Calculated properties

PBEsol on HSE06 geometries run on cubic BN, Mg_B–v_N, charge +1, spin 1/2, about C3v symmetry, nucleus: Mg with 3 N at 1.91 Å, part of the defect, 2.48 Å from the atom with the most spin finished: e²qQ/h for ²⁵Mg = 5.85 MHz, integrated spin magnetization in the atom's Voronoi volume = 0.143 electrons
DD-PBE0 on HSE06 geometries run on MgO (space group Fm-3m, no. 225), B_Mg–v_O, charge +2, spin 1/2, about Cs symmetry, nucleus: Mg with 5 O at 2.03 to 2.10 Å, with the most spin finished: e²qQ/h for ²⁵Mg = 4.42 MHz, integrated spin magnetization in the atom's Voronoi volume = 0.160 electrons
HSE06 run on wurtzite AlN (space group P63mc), Mg on Al's site next to Sc on Al's site, charge 0, spin 1/2, about Cs symmetry, nucleus: Mg with 4 N at 1.99 to 2.21 Å, part of the defect, 2.21 Å from the atom with the most spin finished: e²qQ/h for ²⁵Mg = 21.1 MHz, EFG asymmetry parameter η = 0.06, integrated spin magnetization in the atom's Voronoi volume = 0.021 electrons, integrated s spin density inside the atomic PAW sphere = -0.004 electrons, site-projected net spin of p character (PAW sphere) = 0.006 electrons, atomic d spin population ρd (PAW sphere) = 0.005 electrons
r2SCAN on HSE06 geometries run on α-Al2O3 (space group R-3c), C on Al's site next to Mg on Al's site, charge +2, spin 1, about C1 symmetry, nucleus: Mg with 6 O at 1.94 to 2.25 Å, part of the defect, 1.97 Å from the atom with the most spin (remark: the sign means little, as η is near 1) finished: e²qQ/h for ²⁵Mg = 6.60 MHz
PBEsol on HSE06 geometries run on beta-Ga2O3 (space group C2/m), C on O's site next to Mg on Ga's site, charge 0, spin 1/2, on the O site with 3 Ga at a mean 1.91 Å and the Ga site with 6 O at a mean 2.00 Å, about C1 symmetry, nucleus: Mg with 5 O at 1.98 to 2.10 Å, part of the defect, 2.74 Å from the atom with the most spin finished: e²qQ/h for ²⁵Mg = 12.5 MHz, integrated spin magnetization in the atom's Voronoi volume = 0.032 electrons
r2SCAN on HSE06 geometries run on o-HfO2 (space group Pca2_1, no. 29), Mg_Hf–Ti_Hf, charge -1, spin 1/2, about C1 symmetry, nucleus: Mg with 7 O at 2.08 to 2.46 Å, part of the defect, 2.08 Å from the atom with the most spin (remark: this charge is never the stable one; the electron may be partly the host's own) finished: e²qQ/h for ²⁵Mg = 9.54 MHz, integrated spin magnetization in the atom's Voronoi volume = -0.005 electrons
r2SCAN on HSE06 geometries run on rutile TiO2 (space group P42/mnm), Mg on Ti's site next to interstitial H, charge 0, spin 1/2, about C1 symmetry, nucleus: Mg with 6 O at 2.02 to 2.09 Å, part of the defect, 2.09 Å from the atom with the most spin (remark: this charge is never the stable one) finished: e²qQ/h for ²⁵Mg = 2.47 MHz, integrated spin magnetization in the atom's Voronoi volume = -0.004 electrons
r2SCAN on HSE06 geometries run on wurtzite ZnO, Ag_Zn–Mg_Zn, charge 0, spin 1/2, about C1 symmetry, nucleus: Mg with 4 O at 1.92 to 1.96 Å, part of the defect, 3.37 Å from the atom with the most spin finished: e²qQ/h for ²⁵Mg = -2.79 MHz, integrated spin magnetization in the atom's Voronoi volume = -0.001 electrons
PBEsol on HSE06 geometries run on cubic diamond (C), As_C–Mg_C, charge 0, spin 1/2, about C3v symmetry, nucleus: Mg with 9 C at 1.82 to 2.19 Å and 1 As at 2.19 Å, part of the defect, 2.19 Å from the atom with the most spin finished: e²qQ/h for ²⁵Mg = 19.9 MHz, integrated spin magnetization in the atom's Voronoi volume = 0.047 electrons